Computed values

Crystal; Space group; System; Functional; Remark; Result
one Ni atom on suspended single-layer h-BN with a 21.8° tilt GB made of 5-7 rings, N-N bonded; -; where it lands from above; r2SCAN+rVV10; -; "q_Bader(Ni) 0.69 e; Hirshfeld-partitioned spin magnetization on Ni 0.00 Bohr magnetons; net spin magnetization 0 Bohr magnetons; d_min(Ni–N) 1.73 Å"
tantalum disilicide (TaSi2); P6222; vacancy-mediated Ni diffusion, on Si's site, paired with a vacancy of Si; DFT (r2SCAN); -; "net Bader charge of the Ni atom in the transition state -0.37 e; Ni magnetic moment at the saddle point 0.0 Bohr magnetons; saddle-point relaxation volume -0.9 Å^3; shortest Ni-Si interatomic distance at the saddle point 2.33 Å; shortest Ni-Ta interatomic distance at the saddle point 2.54 Å"
clean NiSi(010) surface (indexed in Pnma with b as the shortest axis); -; "surface Ni atom (bonded to 5 Si, and to Cl of the adsorbate; level with the adsorbate-free surface's top heavy atom) beside intact adsorbed MoCl5, coverage 0.89 per nm²"; r2SCAN on r2SCAN+rVV10 geometries; "the thin slab distorts; the surface is metastable, as it has a lower form; partly dissociated, with a bond stretched by over 18%; at best metastable, as a reacted form is lower"; "ground-state q_Bader(Ni) -0.14 e; Bader charge of Ni with the core hole (hole charge included) 0.16 e"
one Ni atom on free-standing graphene with a single C vacancy whose 3 rim atoms are replaced by N; -; where it lands; r2SCAN+rVV10; -; "q_Bader(Ni) 1.02 e; Hirshfeld-partitioned spin magnetization on Ni 1.52 Bohr magnetons; net spin magnetization 1.99 Bohr magnetons; d_min(Ni–N) 1.82 Å"
clean (110)-oriented NiAl surface; -; "surface Ni atom (bonded to 6 Al and 3 Ni, and to C of the adsorbate; 0.1 Å below the adsorbate-free surface's top heavy atom) beside intact adsorbed HCHO, coverage 1.08 per nm²"; r2SCAN on r2SCAN+rVV10 geometries; -; "ground-state q_Bader(Ni) -1.24 e; Bader charge of Ni with the core hole (hole charge included) -0.69 e"
one Ni atom on suspended single-layer 1H-MoS2 with a pair of neighbouring V_S in the upper face; -; where it lands from above; r2SCAN+rVV10; -; "q_Bader(Ni) 0.01 e; Hirshfeld-partitioned spin magnetization on Ni 0.00 Bohr magnetons; net spin magnetization 0 Bohr magnetons; d_min(Ni–Mo) 2.43 Å"
Ni atom dissolved interstitially in amorphous SiO2; -; charge 0, mean over cells; DFT (r2SCAN); a learned potential made the glass; "Bader charge of nickel (Ni) at the beginning of the diffusion hop 0.31 e; net spin moment at the initial site of the migration path 0.5 Bohr magnetons; d_min(Ni–X), X = any atom, migration initial state 1.79 Å; strain energy of the glass in the initial state of migration 4.02 eV"
rhenium (Re); P63/mmc; substitutional Ni solute on the Re site at the (0001) deformation fault (I2); DFT (r2SCAN); -; "Bader charge of Ni at the site nearest the fault plane -0.16 e; d_NN(Ni), site closest to fault plane 2.699 Å; Bader charge on Ni in the bulk-like region far from the fault -0.19 e; Ni nearest-neighbour distance far from the fault plane 2.694 Å; relaxation volume far from the fault -3.7 Å^3"